Simulation summary

| Compound | Symmetry | Functional | Energy of formation [eV/atom] |
|---|---|---|---|
| orthorhombic CeRhAl | Pnma | r²SCAN | -0.9 |
| Rb4Ni3F10 | I4/mmm | r2SCAN+U | -2.7 |
| YScPdPt | Amm2 | r²SCAN | -1.1 |
| orthorhombic YIr₃Si₂ | Imma | r²SCAN | -1.0 |
| triclinic IrTe₇Cl₇ | P-1 | r2SCAN+rVV10 | -0.6 |
| triclinic Bi₄O₅F₂ | P-1 | r²SCAN | -1.6 |
| monoclinic BaV₂F₈ | C2/m | r2SCAN+U | -3.4 |
| rhombohedral BaPtCuGa | R3m | r²SCAN | -0.6 |
| CrRhPt | I4mm | r²SCAN | -0.3 |
| Hf2ZrNi4Ge2Si2 | Immm | r²SCAN | -0.8 |
| tetragonal CoPt₅Zn₄ | P4/mmm | r²SCAN | -0.5 |
| orthorhombic Sn₃Sb₂Te | Fddd | r2SCAN+rVV10 | -0.1 |